Computed values

Task: estimate the r2SCAN result for Nb3WMn8 (P3m1).
Answer: DOS at EF 0.66 per eV per atom

Q: What does r2SCAN give for BaCu6Sn2 (P4/mmm)?
A: The DOS at EF is 0.33 per eV per atom.

Task: estimate the r2SCAN result for PdRhTeO6 (P-31c).
Answer: DOS at EF 0.14 per eV per atom

Task: estimate the r2SCAN result for Sc10In3Sb3 (P-62m).
Answer: DOS at EF 0.51 per eV per atom

Task: estimate the r²SCAN+rVV10 result for Ba2NiPt (R3m).
Answer: DOS at EF 0.47 per eV per atom

Task: estimate the r2SCAN result for CuSn2SeS3 (R-3m).
Answer: DOS at EF 0.39 per eV per atom

Task: estimate the r2SCAN result for Ti3Ni3Rh (P63/m).
Answer: DOS at EF 0.76 per eV per atom

Task: estimate the r2SCAN result for Pd4Pt15Ag (P4/mmm).
Answer: DOS at EF 1.60 per eV per atom